Computed values

* Al4 As3 In1 Sb2 (space group Cm), (010) surface, film thickness 4.2 Å: HSE12 calculated VBM–CBM gap 2.50 eV
* Ge2 I6 Sr1 (space group C2/m): DFT-LDA (remark: doubtful: it includes the strain energy of another functional's geometry) ΔEf -1.12 eV atom⁻¹
* MgZn3SeTe3 (space group Cm): PET-OMAD-S (machine-learned potential) ΔEf -0.55 eV atom⁻¹
* Fe2RhPd (space group P4/mmm), Pt substituting for Pd, 1 in 8: HSE (remark: doubtful: it includes the strain energy of another functional's geometry) substitutional energy -0.58 eV
* smirnite (Bi₂TeO₅), gallium substitutional on tellurium (GaTe), substituted fraction x = 1/4: r²SCAN+D3(BJ) lattice parameter along the a axis 11.29 Å, b-axis length 16.41 Å, c-axis lattice parameter 5.488 Å, average of the 3 shortest interatomic distances from the doping site 1.835 Å, ΔV_atom/V_atom -3.060 %
* In3 S1 Se2 (space group C2/m), gallium substitutional on indium (GaIn) (site 3 of 3), substituted fraction x = 1/18: HSE06+D3(BJ) calculated width of the largest electronic gap close to EF 1.878 eV, calculated energy of the lowest unoccupied state relative to the highest occupied state 1.878 eV
* Sn4TeS7 (space group P3m1), sheet, 1 layer: HSE06+D3 calculated VBM–CBM gap 1.62 eV
* Cu2 O2 Sr1 (space group Fddd), gallium substitutional on copper (GaCu), substituted fraction x = 1/12: PET-OMat-S (machine-learned potential) substitutional energy 0.12 eV
* As1 Ga3 N1 Sb1 (space group Cm): r²SCAN lattice parameter along the a axis 12.76 Å, b-axis length 3.835 Å, c-axis lattice parameter 5.391 Å, density 5.819 g cm⁻³, mean nearest-neighbor separation 2.173 Å, ∠(a, c) of the conventional cell 114.7 deg
* Mg1 Mn1 O6 Sc2 (space group R3̄), (112̄0) surface, film thickness 7.9 Å: r²SCAN surface energy 1.44 J m⁻²
* Fe2P2O7 (space group P21/c): GAM (remark: doubtful: it includes the strain energy of another functional's geometry) ΔEf -1.68 eV atom⁻¹
* perovskite YVO₃ (space group Pnma), (001) surface, film thickness 10.4 Å: r²SCAN electronic DOS in a window of about ±0.2 eV centered on the Fermi energy 0.241 states/eV per atom, spin polarization near the Fermi level 100 %, maximum site-projected spin moment 1.618 μB
* molybdenum, substitutional zirconium atom (ZrMo), substituted fraction x = 1/32: r²SCAN lattice parameter along the a axis 3.162 Å, average of the 8 shortest interatomic distances from the doping site 2.794 Å, ΔV_atom/V_atom 1.037 %
* In6AlSb7 (space group Imm2), neutral Al-on-Sb antisite (site 4 of 4), 28-atom cell, from the pure elements: r²SCAN (remark: doubtful) E_form 2.20 eV
* S1 Sb2 Sc3 (space group P3̄m1), (112̄0) surface, film thickness 7.8 Å: GGA-PBEsol electronic DOS in a window of about ±0.2 eV centered on the Fermi energy 0.421 states/eV per atom
* Nb2MoAl12 (space group Cm): r²SCAN electronic DOS in a window of about ±0.4 eV centered on the Fermi energy 0.418 states/eV per atom, E_mix (ref. MoAl₄ and NbAl₄, both Cm) 7.364 meV per atom